1. Ge2Sb2Te5 (space group Cm), (010) surface, 12.2 Å film: DFT (PBE) average distance from each atom to its closest neighbor 2.802 Å, geometric slab thickness excluding atomic radii 9.871 Å, shortest nearest-neighbor distance 2.745 Å
2. FeMnSSe(11-20) surface (space group R3m), d_slab = 3.5 Å: DFT (PBEsol) average distance from each atom to its closest neighbor 2.251 Å, geometric slab thickness excluding atomic radii 3.064 Å, shortest nearest-neighbor distance 2.171 Å
3. ScZnInO4(11-20) surface (space group R3m), d_slab = 5.2 Å: DFT (PBE) average distance from each atom to its closest neighbor 1.984 Å, geometric slab thickness excluding atomic radii 3.569 Å, shortest nearest-neighbor distance 1.895 Å
4. TaS2 (space group R-3m), sheet, 2 layers: PBE+D3(BJ) average distance from each atom to its closest neighbor 2.469 Å, height difference Δz between the highest and lowest atoms 9.063 Å, mean interlayer spacing ⟨d⟩ 5.969 Å